Calculated properties

When a surface Hf atom (bonded to 6 O, and to Cl of the adsorbate; 3.2 Å below the adsorbate-free surface's top heavy atom) beside intact adsorbed MoOCl4 on amorphous HfO2 surface at a coverage of 6.7 OH per nm² (adsorption density 0.84 nm⁻²) is calculated with r2SCAN ΔSCF on r2SCAN+rVV10 geometries (remark: its lab check passed, but had no case like this; one small patch, and a learned potential made the glass; its calibration, in a metal, may not carry over; at best metastable, as a reacted form is lower; a bond of the surface opens; less sure for a transition metal in a compound), the core-level Hf 4f7/2 binding energy (from the vacuum level of the adsorbate-free surface, calibrated to one measured line) is 21.11 eV.